Simulation summary

crystal, case, method, remark, 0 K thermochemical threshold energy [eV]
gas-phase dissociative ionization e⁻ + LaCl3(py) → LaCl2(py) + Cl⁺ + 2 e⁻, py: pyridine, r²SCAN-D4//ωB97X-D3(BJ), not checked against measurements, 18.02